Simulation summary

RPBE//r²SCAN+rVV10 predicts that the etch step (*O)SiF3 + NH3(g) → *OH + SiF3(NH2)(g) (NH3 breaking the last Si-O back bond; once the site has reacted with 1 HF) on α-quartz SiO2(0001) with 9.7 geminal silanols per nm² (1.44 nm² cell) (remark: not checked against measurements) has an energy change on adsorption of the intact reactant (negative if bound) of -0.51 eV, an overall reaction energy (isolated reactants to isolated products) of 0.02 eV, a reaction energy from separated reactants to separated products at the most favorable site found of -0.35 eV and a final-state energy relative to the separated reactants (products still adsorbed) of -0.21 eV.

r²SCAN+rVV10 gives the reaction NH3(g) → NH2* + H* (dissociative adsorption) at two bonded surface atoms (bare Si and bare Si) on H/Si(110) surface, H-covered everywhere but the reaction site (1.25 nm² slab cell) (remark: not checked against measurements) an energy of adsorption before reaction, with negative values for bound states of -1.57 eV and a reaction energy relative to the separated reactants of -2.51 eV.

r²SCAN+rVV10 gives the reaction O-H* + MoOCl4 → O-MoOCl3* + HCl (first ligand exchange) on hydroxylated monoclinic-phase HfO$_2$ ($\bar{1}$11), OH site density 2.3 per nm² terminal plus 2.3 per nm² bridging (1.31 nm² slab cell) (remark: not checked against measurements) an energy of adsorption before reaction, with negative values for bound states of -1.67 eV, a reaction energy ΔE, separated reactants → separated products of -1.66 eV, a reaction energy at the most stable site found, from separated reactants to separated products of -1.74 eV, a reaction energy excluding product desorption (separated reactants to adsorbed products) of -2.24 eV and a desorption energy of the gaseous product of 0.59 eV.

r²SCAN+rVV10 predicts that the reaction C3H8(g) → CH(CH3)2* + H* (dissociative adsorption; CH(CH3)2 goes to the Si atom and H to the C atom) at an atom of a step's edge and a top atom bonded to it (bare C and bare Si) on otherwise hydrogen-covered (0001) face of 4H-SiC with bilayer steps (2.62 nm² slab cell) (remark: not checked against measurements) has an energy of adsorption before reaction, with negative values for bound states of -0.42 eV and a reaction energy relative to the separated reactants of -2.71 eV.

HSE06-D3(BJ)//r²SCAN+rVV10 gives the reaction Si2H6(g) + H* → SiH3* + SiH4(g) (exchange with a surface group; the two bonds swap partners) at a surface Ge atom on hydrogen-terminated Ge(001)-2×1 surface (2.56 nm² slab cell) (remark: not checked against measurements) an energy of adsorption before reaction, with negative values for bound states of -0.56 eV, a reaction energy ΔE, separated reactants → separated products of -0.51 eV, a reaction energy excluding product desorption (separated reactants to adsorbed products) of -0.79 eV and a desorption energy of the gaseous product of 0.29 eV.

HSE06-D3(BJ)//r²SCAN+rVV10 gives the ligand transfer O* + COCl2 → O-COCl* + Cl*, which hands Cl to a top Al atom (originally bonded to 3 O) on α-Al$_2$O$_3$ (0001), clean surface (lateral cell area of 1.37 nm²) (remark: not checked against measurements) an energy of adsorption before the reaction step (negative if bound) of -1.05 eV, a reaction energy from the separated reactants to the product of -2.44 eV and a ΔE$_{rxn}$ (separated reactants → product, most favourable site found) of -2.52 eV.

r²SCAN+rVV10 predicts that the reaction Si2H6(g) → Si2H5* + H* (dissociative adsorption) at the two atoms of one dimer (bare Ge and bare Ge) on otherwise H-covered Si(001)-2×1 (2.36 nm² cell) (remark: not checked against measurements) has an energy of adsorption before reaction, with negative values for bound states of -0.43 eV and a reaction energy relative to the separated reactants of -1.90 eV.

RPBE//r²SCAN+rVV10 predicts that the etch step NF3(g) → F (on 1 Ti) + NF2 (on 1 Ti), where the NF2 is held only through its F, with no bond from its N to the surface (NF3 breaking its N-F bond) on tetragonal SrTiO$_3$(001) exposing a bare TiO$_2$ surface plane (lateral cell area of 1.21 nm²) (remark: not checked against measurements) has an energy of adsorption before the reaction step (negative if bound) of 0.09 eV.

RPBE//r²SCAN+rVV10 gives the reaction AsH3(g) → AsH2* + H* (dissociative adsorption) at the two atoms of one dimer (bare Si and bare Si) on clean Si(001)-2×1, with one P atom in the nearest like top site that isn't bonded to the site (2.36 nm² cell) (remark: not checked against measurements; the adsorbed state is at another site) an energy of adsorption before reaction, with negative values for bound states of -0.46 eV.

r²SCAN+rVV10 predicts that the reaction (O)2Zr(NMe2)2* + H2O → (O)2Zr(NMe2)(OH)* + HNMe2 (co-reactant's ligand exchange; following O-H* + Zr(NMe2)4 → O-Zr(NMe2)3* + HNMe2 and then O-H* + O-Zr(NMe2)3* → (O)2Zr(NMe2)2* + HNMe2; the grafted Zr is bonded to four O of the surface) on hydroxylated monoclinic ZrO$_2$($\bar{1}$11) with 4.5×10¹⁴ cm⁻² bridging OH groups (1.33 nm² slab cell) (remark: not checked against measurements) has an energy of adsorption before reaction, with negative values for bound states of -1.45 eV, a reaction energy ΔE, separated reactants → separated products of -0.01 eV, a reaction energy at the most stable site found, from separated reactants to separated products of -0.79 eV, a reaction energy excluding product desorption (separated reactants to adsorbed products) of -1.45 eV and a desorption energy of the gaseous product of 1.45 eV.

r²SCAN+rVV10 gives the reaction MoCl5 → MoCl4* + Cl* (dissociative adsorption) on clean Al(111) (1.10 nm² slab cell) (remark: not checked against measurements) an energy of adsorption before reaction, with negative values for bound states of -3.82 eV, a reaction energy relative to the separated reactants of -4.10 eV and a reaction energy ΔE, separated reactants → product, at the most favorable site found of -4.26 eV.

r²SCAN+rVV10 gives the etch step Br2(g) → Br (on 1 In and 1 Zn) + Br (on 1 O) (Br2 breaking its Br-Br bond) on bare amorphous InGaZnO4 (1.16 nm² cell) (remark: not checked against measurements; one patch of a glass that a learned potential made) an energy change on adsorption of the intact reactant (negative if bound) of -1.48 eV and a reaction energy from separated reactants to product of -1.20 eV.

RPBE//r²SCAN+rVV10 gives the reaction SiH4(g) → SiH3* + H* (dissociative adsorption; SiH3 goes to the Ga adatom and H to the Ga rest atom) at an adatom and the nearest rest atom (bare Ga and bare Ga) on 2×2 Ga adatom structure of clean GaN(0001) (1.05 nm² slab cell) (remark: not checked against measurements) an energy of adsorption before reaction, with negative values for bound states of 0.11 eV and a reaction energy ΔE, separated reactants → product, at the most favorable site found of -0.70 eV.

r²SCAN+rVV10 predicts that the reaction MoO2Cl2 → MoO2Cl* + Cl* (dissociative adsorption) on clean Au(111) (1.16 nm² slab cell) (remark: not checked against measurements) has an energy of adsorption before reaction, with negative values for bound states of -0.65 eV and a reaction energy relative to the separated reactants of -0.50 eV.